First-principles data

According to finite-field PBEsol, those unreacted N-H bonds that were held in place (8 per cell) around the step N-H* + Hf(NMe2)4 → N-Hf(NMe2)3* + HNMe2 on β-Si₃N₄(10-10) with 4.5 NH₂/nm² and 4.5 NH/nm² (1.3 nm² cell) (remark: not checked against measurements; the product may have lower forms; each bond is taken as a local mode) has a total infrared stretching intensity after the reaction step, polarised perpendicular to the surface of 21 km/mol. At the PBE0-D3(BJ)//ωB97X-D3(BJ) level, the gas-phase addition of BCl₃ to WOF₄ to form W(BCl₂O)ClF₄ (remark: not checked against measurements) shows an activation enthalpy at 298 K relative to the separated reactants on the singlet surface of 50.9 kJ mol⁻¹. At the RPBE ΔSCF on r2SCAN+rVV10 geometries level, a surface Pt atom (bonded to 9 Pt, and to S of the adsorbate; 0.1 Å above the adsorbate-free surface's top heavy atom) beside intact adsorbed EtSH on adsorbate-free Pt(111) (coverage 0.94 per nm²) (remark: its lab check passed, but had no case like this) shows a binding energy of the Pt 4f7/2 photoemission line (zero at the Fermi level, calibrated using one measured line) of 71.50 eV and a binding energy offset of the platinum 4f7/2 photoemission peak from the substrate's own peak of 0.44 eV. At the HSE06 level, a Mg dopant on a Si site adjacent to a P dopant on a Si site in 4H-SiC (in its lowest form at each charge) (remark: not checked against measurements) shows a (+/0) level relative to the valence band maximum of 0.34 eV, a pressure dependence of the (+1/0) level above EV, d(ET − EV)/dP of 0 meV/GPa and a pressure dependence of the (+1/0) level depth below EC, d(EC − ET)/dP of 2 meV/GPa. At the LAK on r2SCAN geometries level, an O atom (bonded to 2 Ga and 1 Zn at 1.83 to 2.10 Å) in a-Ga-Zn-O (cation ratio Ga:Zn = 2:1) (defect-free, quenched sample 6) (remark: such values missed their lab check; a learned potential made the glass) shows an electric quadrupole coupling constant C_Q of the O-17 nucleus of 4.68 MHz. At the RPBE level, a single adatom of Co on Ta(110) with one quarter of its top-layer sites taken by Ti (remark: not checked against measurements; functionals disagree on its spin; the added element's arrangement is assumed) shows a lowest-barrier direction's hop activation energy of 0.533 eV and an E_exch, barrier for swapping with a top-layer atom of 1.292 eV. According to r²SCAN, a Pt dopant on an In site in ordered In₀.₅Al₀.₅P (P-4m2) has a nearest-neighbor Pt-P distance (charge state -2) of 2.35 Å and an off-centre displacement of the Pt atom at charge -2 of 0.03 Å. At the HSE06 level, an Ar interstitial in ordered AlSb₀.₇₅As₀.₂₅ (P-43m) (an ordered alloy, with the pure elements as reservoirs) (remark: a lower state may be missing; not checked against measurements) shows a formation energy with the Fermi level at midgap of 3.47 eV, a most stable charge state with the Fermi level at midgap of 0.00 e and a formation energy in the 0 charge state with the Fermi level at the valence band maximum of 3.47 eV. At the HISS level, a Ti dopant on a Hf site adjacent to an O-site vacancy in monoclinic HfO₂ (P2₁/c) (on the O site with 3 Hf neighbours at a mean 2.08 Å, net spin 0 μB at charge +2 and 1 μB at charge +1) (remark: from an extrapolated curve; such barriers missed their lab check, and real ones can be far lower) shows an electron capture barrier Eb (classical, CCD, initial charge state q = +2) of 1.01 eV. At the r2SCAN + transition-state theory with a kT/h prefactor level, a Si dangling bond (backed by two Si and one Ge, a model of the Pb1 centre) near the interface of SiO2 on Si0.75Ge0.25(001) strained to Si (1.0 Å into the Si0.75Ge0.25 from interface 1, total charge 0, reaction: Si• + NH3 → Si-NH2 + H) (remark: one path at one site in one model; the bonds that change differ from those named; the released atom ends up bonded, not free; not checked against measurements) shows a log10 of the ZPE-corrected forward rate constant in s⁻¹ at 125 °C of -6.0 and a log10 of the ZPE-corrected forward rate constant in s⁻¹ at 400 °C of 2.0. At the RPBE//rev-vdW-DF2 level, the reaction Rh(EtCp)(chd)* → Rh(cyclo[C(CHCH3)CHCHCHCH])(chd)* + H* on Rh(211) precovered with 1.1 (EtCp) per nm² (1.78 nm² cell, chd: 1,3-cyclohexadiene) (remark: an adsorbate's ring lies on the surface, and has nearly left its metal; DFT didn't follow the whole path; the reactant is unbound in this method, so this means little) shows an energy barrier for the surface reaction from the adsorbed initial state of 0.73 eV. According to r2SCAN on r2SCAN+rVV10 geometries, a surface Al atom (bonded to 9 Al, and to Ta of the adsorbate; 0.1 Å below the adsorbate-free surface's top heavy atom; one of 2 alike) beside the adsorbed product of the step TaCl5 → TaCl4* + Cl* on adsorbate-free Al(111) (coverage 0.91 per nm²) (remark: the product may have lower forms) has an atoms-in-molecules (AIM) charge on Al in the ground state of 0.28 e and a Bader atomic charge q(Al) in the core-hole final state, hole charge counted of -1.50 e. At the G0W0@ωB97X-D3(BJ)//ωB97X-D3(BJ) level, gaseous HfF4(NH3) (name: amminetetrafluorohafnium) (remark: not checked against measurements) shows a binding energy of the occupied level numbered 1 from the HOMO, degenerate sets counted once of 13.4 eV, a binding energy of the occupied level numbered 2 from the HOMO, degenerate sets counted once of 14.1 eV, a binding energy of the occupied level numbered 3 from the HOMO, degenerate sets counted once of 14.6 eV, a binding energy of the occupied level numbered 4 from the HOMO, degenerate sets counted once of 15.2 eV, a binding energy of the occupied level numbered 5 from the HOMO, degenerate sets counted once of 15.7 eV and a binding energy of the occupied level numbered 6 from the HOMO, degenerate sets counted once of 15.7 eV. According to HSE06, complex of one oxygen vacancy and 2 hydrogen atoms near the m-HfO₂(001)/a-SiO₂ interface (6.2 Å into the amorphous SiO2 from interface 1) (remark: one site in one model; its depth differs with its charge; not checked against measurements) has an energy required to remove 2 H as free atoms, with the charge staying at +1 of 4.27 eV. According to binary-encounter-Bethe (BEB) theory on G0W0 levels//ωB97X-D3(BJ), gaseous Nb(OEt)5 (name: pentaethoxoniobium) (remark: not checked against measurements) has a peak total electron-impact ionisation cross-section of 44.2 Å² and a position of the maximum in the electron ionisation cross-section of 78 eV. According to RPBE ΔSCF on r2SCAN+rVV10 geometries, a Cl atom (bonded to 4 Cu of the surface) of reacted SiH2Cl2 (split into ClH2Si (on Cu) and Cl (on Cu)) on adsorbate-free Cu(100) (coverage 0.99 per nm²) (remark: not checked against measurements; other products may be lower) has a Cl 2p3/2 binding energy shift relative to Cl bonded to Si in gas-phase SiH₂Cl₂ (work function of the adsorbate-free surface added) of -3.26 eV. At the r2SCAN with HSE06 band edges level, a Re dopant on a Zn site in ordered inverse spinel Zn₂SnO₄ (P4₁22) (on the 4a site with 6 O neighbours at a mean 2.13 Å, in the growth that favours it most, with chemical potentials relative to the elements of 0 eV for Re and -0.82 eV for Zn) (remark: an unsure finite-size correction; not checked against measurements) shows a formation energy in the +4 charge state with the Fermi level at the valence band maximum of -5.76 eV and a formation energy in the +3 charge state with the Fermi level at the valence band maximum of -5.14 eV. At the PBEsol on HSE06 geometries level, a Cd dopant on a Ga site in monoclinic Ga₂O₃ (charge 0, spin 1/2, on the Ga site with 6 O at a mean 2.00 Å, about C1 symmetry, nucleus: Ga with 4 O at 1.82 to 1.88 Å, 1.88 Å from the atom with the most spin) (remark: the isotropic part lacks core polarization) shows an isotropic hyperfine parameter a(⁶⁹Ga) of -39.7 MHz and a dipolar hyperfine coupling T(⁶⁹Ga) (A∥ = A_iso + 2T) of 1.50 MHz. At the r2SCAN ΔSCF level, an oxygen–yttrium divacancy in C-type Y₂O₃ (charge -3, on the Y site with 6 O at 2.28 Å, atom: Y with 5 O at 2.21 to 2.42 Å, 2.3 Å from the defect) (remark: such values missed their lab check, which had only other elements) shows a ΔEB(Y 3d) relative to the same site in the perfect lattice of -1.56 eV, a ΔEB(Y 3d) relative to the perfect-crystal Y site average of -1.59 eV, an initial-state term of ΔEB(Y 3d) (defective minus perfect crystal, same site) of -0.92 eV and a final-state contribution to the Y 3d core-level shift relative to the same site in the perfect crystal of -0.64 eV. At the HSE06 ΔSCF on r2SCAN+rVV10 geometries level, a C atom (in C5H7O2; bonded to H and 2 C) of reacted acetylacetone (enol) (split into C5H7O2 (on Zr) and H (on O)) on pristine monoclinic ZrO₂(001) (coverage 0.93 per nm²) (remark: its lab check passed, but had no case like this; the surface is metastable, as it has a lower form; other products may be lower) shows a C 1s core ionization energy (relative to the vacuum level of the surface with no adsorbate, calibrated using one experimental peak) of 290.36 eV. At the HISS level, a Ni dopant on a La site in hexagonal La₂O₃ (P-3m1) (net spin 1 μB at charge -2 and 0 μB at charge -3) (remark: it has rearranged away from the named sites; a lower electronic state was found; the host also self-traps holes; such values missed their lab check) shows a vertical emission energy for radiative capture of a hole by the defect in charge state -3 of 4.03 eV. According to r²SCAN, an In atom (bonded to 5 O; 3.40 Å from the defect) at an O vacancy holding two H (charge +2; as one H on metal and a hydroxyl; the missing O was bonded to 3 In and 1 Ga; nearest metals In at 2.1 Å, Ga at 2.2 Å, In at 2.2 Å, In at 2.5 Å and In at 3.4 Å) in amorphous In-Ga oxide (In:Ga = 3:1) (remark: such values missed their lab check, which had only other elements; a learned potential made the glass) has a C_Q(¹¹⁵In) of 285 MHz and an EFG tensor asymmetry of 0.56. According to a collision-limit estimate on CCSD(T)//PBE0-D3(BJ), the gas-phase reaction Zn(Me-amd)2 → Zn(Me-amd) + Me-amd (Me-amd: N,N'-dimethylacetamidinato) (remark: not checked against measurements; the program warned about an electronic state) has an upper limit of log10 k∞ (k∞ in s⁻¹) at 200 °C of -21.2, an upper limit of log10 k∞ (k∞ in s⁻¹) at 300 °C of -13.9 and an upper limit of log10 k∞ (k∞ in s⁻¹) at 400 °C of -8.7. According to binary-encounter-Bethe (BEB) theory on G0W0 levels//ωB97X-D3(BJ), gaseous BCl (name: boron monochloride) (remark: not checked against measurements) has a 12 eV total electron ionisation (EI) cross-section of 0.262 Å², a 15 eV total electron ionisation (EI) cross-section of 0.817 Å², a 20 eV total electron ionisation (EI) cross-section of 2.08 Å², a 30 eV total electron ionisation (EI) cross-section of 3.77 Å², a 50 eV total electron ionisation (EI) cross-section of 5.04 Å² and a 70 eV total electron ionisation (EI) cross-section of 5.21 Å². According to CCSD(T)//ωB97X-D3(BJ), the gas-phase ion-pair formation e⁻ + FeCl2(CO)2 → FeCl2(CO)⁻ + CO⁺ + e⁻ (remark: not checked against measurements; spin-contaminated) has a thermochemical threshold at 0 K of 12.19 eV. At the r2SCAN-D4//rev-vdW-DF2 level, crystalline Pb(C₄H₁₀NS)₂ in which C₄H₁₀NS corresponds to SMILES CN(C)CC[S-] (molecular crystal, space group P212121, 4 formula units per primitive cell, an ordered model of a disordered crystal) (remark: the same calculation in rev-vdW-DF2 missed its lab check on differences between like compounds) shows a magnitude of the static lattice energy (vibrations neglected) of 119.6 kJ mol⁻¹, a subl. enthalpy (298 K) of 116.0 kJ mol⁻¹ and a D4 vdW part of the vibrationless sublimation energy of 65.7 kJ mol⁻¹. According to LDA, Hf₀.₅Zr₀.₅O₂ (Pca2₁) ((011) film at +3% biaxial strain, one quasi-random Hf16Zr16O64 cell, uniform polarization reversal through the tetragonal structure) (remark: not checked against measurements; the band's highest image may be no saddle; the tetragonal structure is distorted) has a ferroelectric switching barrier of 61.8 meV per formula unit. According to r²SCAN, Ge segregant at the Ti-terminated Rh(111)/TiN(111) coincidence interface (one solute atom per 1.00 nm², matched at 16:13 surface cells, rotated by 13.9°, TiN strained by -0.4% and -0.4%) (remark: this method missed its lab check; an idealized interface, with no sites tried inside the TiN; the conductor would break within itself first) has a change in ideal work of separation per segregant atom, Rice-Wang thermodynamic model, segregant on the TiN fracture surface (negative if embrittling) of 0.08 eV and a change in interfacial work of separation ΔW_sep per area, solute on the TiN side after fracture of 0.01 J m-2. According to r2SCAN with half a core hole, an O atom (neighbours Zn at 1.97 Å (which has 4 O), Zn at 2.03 Å (5 O), In at 2.21 Å (6 O), In at 2.22 Å (6 O); 3.74 Å from the defect) at an O vacancy (charge +2; the missing O was bonded to 3 In; nearest metals In at 2.1 Å, In at 2.3 Å, In at 2.9 Å, Zn at 2.9 Å and Zn at 3.1 Å) in a-In-Zn-O (cation ratio In:Zn = 1:5) (remark: such values missed their lab check; a learned potential made the glass; includes a lasting rearrangement of the glass) has an E_onset(with defect) − E_onset(without defect) for the same atom's O K-edge absorption of 0.01 eV and a shift in the center of gravity of the O K-edge absorption relative to the same atom without the defect of 0.15 eV. According to r²SCAN, an O atom (bonded to 2 Ga and 1 Zn; 3.68 Å from the defect) at an O vacancy holding one H (charge -1; as H on metal; the missing O was bonded to 2 Ga and 2 Zn; nearest metals Zn at 1.6 Å, Ga at 1.8 Å, Ga at 2.1 Å, Zn at 2.2 Å and Ga at 3.2 Å) in a-Ga-Zn-O (cation ratio Ga:Zn = 5:1) (remark: such values missed their lab check; a learned potential made the glass; metals trap two of the electrons) has an electric quadrupole coupling constant C_Q of the O-17 nucleus of 5.37 MHz and an EFG tensor asymmetry of 0.16. At the LAK on r2SCAN geometries level, an O atom (bonded to 2 In and 2 Zn at 2.00 to 2.19 Å) in amorphous In-Zn oxide (In:Zn = 2:1) (defect-free, quenched sample 5) (remark: such values missed their lab check; a learned potential made the glass) shows an electric quadrupole coupling constant C_Q of the O-17 nucleus of 2.44 MHz. According to r2SCAN ΔSCF on HSE06+D3(BJ) geometries, an S atom (bonded to 3 W at 2.37 Å; 3.2 Å from the defect's centre; 1.4 Å into the monolayer WS2 from the other interface) at an S vacancy (charge 0; 1.5 Å into the monolayer WS2 from the interface) in a stack of amorphous HfO2 on monolayer WS2 (remark: atoms' shifts narrowly missed their lab check; one small model of the interface) has a ΔEB(S 2p) relative to the mean defect-free monolayer WS₂ line of -0.13 eV.